First-principles data

Q: What does r2SCAN+rVV10 give for rhombohedral La4ON2 (R-3m)?
A: The R at λ = 450 nm is 17 %, the R at λ = 550 nm is 25 %, the R at λ = 633 nm is 41 % and the R at λ = 650 nm is 44 %.